Simulation summary

r²SCAN gives Ni$_7$Cu$_2$ intermetallic (space group #162) (P = 12 GPa) a volume per atom of 10.2 Å^3/atom.